DFT results

- 6H-ZnS (101̄0), 7.8 Å film: r²SCAN calculated energy band gap 1.42 eV; vs lab value: bulk ZnS (6H, P63mc): band gap = 3.84 eV
- ordered Sc₀.₂₅Al₀.₇₅N (space group P4̄3m): r²SCANh calculated energy band gap 4.49 eV